Cu2ScAlO4 (space group P-3m1) was studied in MACE-MPA-0 (machine-learned potential), where its bulk elastic modulus equals 136 GPa.